Simulation summary

N1 Si1 in #58 | DFT (r2SCAN) | relative permittivity ε_r (electronic contribution, averaged over directions) 4.836 | long-wavelength index of refraction (isotropic average) 2.199 [lab value: N1 Si1 (phase not stated): refractive index = 2.2 (at 1550 nm, LPCVD film, nominal composition)]